{"compound": "the second transition state in the aqueous cleavage of the Ge-Ge bond of Ge(GeH3)(OH)2-GeH3 (a cluster model of germanium) by HF2⁻", "system": "3 further explicit waters, etchant at 1 mol/L, associative path; at this point: Ge-Ge breaks", "method": "B3LYP-D4/C-PCM", "Ge-Ge distance (bond to the leaving group) [Å]": 3.573, "magnitude of the imaginary frequency [cm-1]": 70}